DFT results

OH-terminated α-cristobalite SiO2(101) with 4.9 single Si-OH groups per nm², band of the antisymmetric N-C stretch of CH3 bonded to N (mixed with the rock of CH3 bonded to N; 3 modes per cell) at the reacting site after the step O-H* + Mo(NMe2)4 → O-Mo(NMe2)3* + HNMe2, computational cell 1.6 nm² in area | PBEsol (remark: not checked against measurements; the product may have lower forms) | infrared intensity (per cell, field normal to the surface) 65 km/mol